Simulation summary

DFT-PBE gives Al2CuAg (R3m) (biaxial ε_∥ = -1%, (11-20) plane) a lattice strain Δd/d_0 of the (11-20) planes of 0.965 %.
DFT (LDA) predicts that Se3Cl2 (P21/c) (uniaxial ε_[100] = +2.4%, ε_⊥ = 0) (remark: doubtful) has a m_e* of 1.05 m_0.